Computed values

Zr₄Rh₄Bi₃Sb (P-43m); SCAN (remark: doubtful: it includes the strain energy of another functional's geometry); alloy formation enthalpy from the F-43m parent compounds ZrRhSb and ZrRhBi: 1.146 meV/atom
Zr₂Rh₂BiSb (P-4m2); SCAN (remark: doubtful: it includes the strain energy of another functional's geometry); alloy formation enthalpy from the F-43m parent compounds ZrRhSb and ZrRhBi: 1.738 meV/atom